Calculated properties

Crystal; System; Theory; Remark; Result
Ga-As bond oxidation in an aqueous medium with HO₂⁻ as the oxidant (GaAs represented by a Ga(OH)₂(H₂O)-AsH₂ cluster); 3 additional explicit water molecules, 1 M etchant, stepwise oxidation; ωB97M-V/C-PCM//B3LYP-D4; "this method missed its lab check; includes the metal's uptake of water; the metal may hold too few waters"; "G_rel(INT1), separated-reactant reference, intact bond and no new group other than water on the metal after the oxidant splits, 25 °C -255.5 kJ/mol; Gibbs free energy change from the isolated reactants to the second transition state (hydrogen transfer) at 25 °C -216.4 kJ/mol; Gibbs energy of the second intermediate relative to the separated reactants, with the bond intact and no new group other than water on the metal after the oxidant has split, 25 °C -282.8 kJ/mol; free-energy change at 25 °C on going from the isolated reactants to the third transition state (formation of the Ga-O bond) -258.0 kJ/mol; Gibbs energy of the third intermediate relative to the separated reactants (with the bond whole and a new group other than water on the metal after the oxidant has split, 25 °C) -263.4 kJ/mol"
gaseous PdCp2; name: bis(cyclopentadienyl)palladium; binary-encounter-Bethe (BEB) theory on G0W0 levels//ωB97X-D3(BJ); "not checked against measurements; a ground state's spin is unsure"; "electron collisional ionisation rate coefficient in a Maxwellian plasma with kT_e = 2 eV 2.2e-15 m³/s; electron collisional ionisation rate coefficient in a Maxwellian plasma with kT_e = 3 eV 1.2e-14 m³/s; electron collisional ionisation rate coefficient in a Maxwellian plasma with kT_e = 5 eV 5.8e-14 m³/s; electron collisional ionisation rate coefficient in a Maxwellian plasma with kT_e = 10 eV 2.5e-13 m³/s"
AlH₂(acac) adsorbed on Al-terminated Ni₂Al₃(101̄1); acac: acetylacetonate; detailed balance with unit sticking on RPBE//rev-vdW-DF2; "the same calculation in rev-vdW-DF2 missed its lab check on binding energies; a bond is so stretched that an adsorbate may be little more than its pieces"; "desorption rate constant at 200 °C, log10(k/s⁻¹) 4.1; desorption rate constant at 300 °C, log10(k/s⁻¹) 6.8; desorption rate constant at 400 °C, log10(k/s⁻¹) 8.8"
gaseous MgCp(OSiMe3); name: (cyclopentadienyl)(trimethylsiloxo)magnesium; r2SCAN-D4//ωB97X-D3(BJ); "not checked against measurements; this method's vertical and adiabatic electronic energies are in an impossible order, so at least one is poor"; "vertical ionization energy 8.22 eV; AIE (cation rearranges) 8.39 eV"
polar Pca2₁ ZrO₂ with cation-site La and anion-site H fractions of 6.25% and 3.12% respectively; mechanically free, single SQS configuration Zr₃₀La₂O₆₂H₂, uniform polarization flip, spacer layers turn polar and polar layers turn into spacers; HSE06 on r2SCAN+rVV10 geometries; not checked against measurements; switching barrier E_b 54.8 meV per formula unit
gaseous CH2CCHNH2; -; PBE0-D3(BJ); -; "C-H internuclear distance 1.09 angstrom; shortest C-C bond length 1.300 angstrom; length of the longest C-C bond 1.31 angstrom; C-N internuclear distance 1.40 angstrom; N-H internuclear distance 1.01 angstrom"
zinc-blende SiGe; vanadium substitutional on silicon, an ordered alloy, charge -1, spin 1, about Td symmetry, nucleus: Ge with 3 Si at 2.38 to 2.39 Å and 1 V at 2.47 Å, 2.47 Å from the atom with the most spin, mean of 4 alike; PBEsol on HSE06 geometries; the isotropic part lacks core polarization; "isotropic ⁷³Ge hyperfine constant 18.7 MHz; anisotropic ⁷³Ge hyperfine coupling constant b (A∥ = a + 2b) 1.00 MHz"
baddeleyite (zirconium(IV) oxide); niobium substitutional on zirconium adjacent to an oxygen interstitial, charge 0, spin 1/2, about C1 symmetry, nucleus: Zr with 7 O at 2.06 to 2.30 Å, 3.13 Å from the atom with the most spin; HSE06 hybrid DFT; this charge is never the stable one; "site spin magnetisation (Voronoi-cell integration) -0.009 electrons; site-projected net spin of s character (PAW sphere) -0.002 electrons; atomic d spin population ρ_d (PAW sphere) -0.006 electrons"